DFT results

We ran strained cells' levels (r²SCAN, without spin-orbit coupling) on TlCuHfS$_{3}$ (Cmcm) (temperature: 900, bands: hse06, carriers: electrons, doping: 19) and found that its electron deformation potential is 1.5 eV.
We ran strained cells' levels (r²SCAN, without spin-orbit coupling) on Ba2YAg5S6 (C2/m) and found that its electron deformation potential is 0.8 eV.
When SrCuScTe$_{3}$ (Cmcm) (temperature: 600, bands: hse06, carriers: electrons, doping: 19) is calculated with strained cells' levels (r²SCAN, without spin-orbit coupling), the electron deformation potential is 1.0 eV.
We ran strained cells' levels (r²SCAN, without spin-orbit coupling) on Sb2OSe2 (C2/m) and found that its electron deformation potential is 3.1 eV.
We ran strained cells' levels (r²SCAN, without spin-orbit coupling) on PdGa$_{2}$Te$_{4}$ (I4/m) (temperature: 600, bands: hse06, carriers: electrons, doping: 19) and found that its electron deformation potential is 1.2 eV.
We ran strained cells' levels (r²SCAN, without spin-orbit coupling) on HgSe4 (P3121) (temperature: 600, bands: hse06, carriers: electrons, doping: 19) and found that its electron deformation potential is 0.9 eV.
When Tl4Si2Te5Se (P-1) is calculated with strained cells' levels (r²SCAN, without spin-orbit coupling), the electron deformation potential is 0.6 eV.
We ran strained cells' levels (r²SCAN, without spin-orbit coupling) on KBaBiUO7 (Imma) (temperature: 900, bands: hse06, carriers: electrons, doping: 19) and found that its electron deformation potential is 3.2 eV.
We ran strained cells' levels (r²SCAN, without spin-orbit coupling) on Cu$_{2}$SiTe$_{3}$ (Cc) (temperature: 600, bands: hse06, carriers: electrons, doping: 19) and found that its electron deformation potential is 4.3 eV.
When AuInGeTe$_{4}$ (I$\bar{4}$) (temperature: 900, bands: hse06, carriers: electrons, doping: 19) is calculated with strained cells' levels (r²SCAN, without spin-orbit coupling), the electron deformation potential is 3.8 eV.
When Rb$_{2}$GaAlSn$_{4}$ (P2$_{1}$) (temperature: 900, bands: hse06, carriers: electrons, doping: 19) is calculated with strained cells' levels (r²SCAN, without spin-orbit coupling), the electron deformation potential is 2.1 eV.
We ran strained cells' levels (r²SCAN, without spin-orbit coupling) on rock-salt ScN (Fm-3m) and found that its electron deformation potential is 5.0 eV.